Computed values

Pd3AuSn (space group C2/c) | PBEsol (remark: without LO-TO splitting) | highest zone-center phonon frequency 198 cm-1